First-principles data

1. epsilon-Cu3Sb in Pmmn: DFT-r2SCAN magnetic moment per atom 0.0 μB per atom
2. AsIrLa in I41md: DFT-r2SCAN magnetic moment per atom 0.0 μB per atom